Calculated properties

1. Nb₂O₅ glass, reaction Nb-O + CH3OH → Nb-OCH3 + H-O of one molecule with one Nb-O bond, one bond selected for low E_TS, r = 3.39 Å, CN(attacked Nb) = 5 O, CN(leaving O) = 2 Nb, θ(Nb–O–Nb) = 113° and 134° relative to the bond: r²SCAN+rVV10 (remark: a learned potential made the glass; other bonds change too; counted from a lower form of the glass) zero-point shift in the energy of the molecular precursor state at the bond (free gas and empty glass as reference) 0.08 eV